Calculated properties

When ZnPbF$_{6}$ [R$\bar{3}$] (ε_[1$\bar{1}$00] = +2%, uniaxial) is calculated with GGA-PBEsol, the theoretical smallest direct gap is 1.919 eV.

When BaTiP$_{2}$S$_{8}$ [P$\bar{3}$] ((0001) biaxial strain, ε = +1.5%) is calculated with r2SCAN meta-GGA, the strain normal to the (0001) plane is -0.957 %.